Calculated properties

Os3Th7 (space group P63mc)
functional: DFT (r2SCAN)
remark: another defect is cheaper
E_form of the lowest-energy stoichiometric antisite pair: 4.06 eV

Gd2TeO6 (space group P212121)
functional: DFT (r2SCAN)
E_form of the lowest-energy stoichiometric antisite pair: 4.79 eV

FeCo4Ni4 (space group I4/mmm)
functional: DFT (r2SCAN)
E_form of the lowest-energy stoichiometric antisite pair: -0.08 eV

GaFe14Mn (space group Pm-3m), elements: metals
functional: DFT (r2SCAN)
E_form of the lowest-energy stoichiometric antisite pair: -0.14 eV

AgIn3As2Se2 (space group P-4m2)
functional: r2SCAN+rVV10
E_form of the lowest-energy stoichiometric antisite pair: 0.57 eV

chalcopyrite-type ZGP, elements: metals
functional: hybrid DFT (HSE06)
E_form of the lowest-energy stoichiometric antisite pair: 1.13 eV

Y5Pt2Bi (space group I4/mcm), elements: metals
functional: DFT (r2SCAN)
E_form of the lowest-energy stoichiometric antisite pair: 1.18 eV

Ti2SiN (space group P63/mmc)
functional: DFT (r2SCAN)
E_form of the lowest-energy stoichiometric antisite pair: 3.86 eV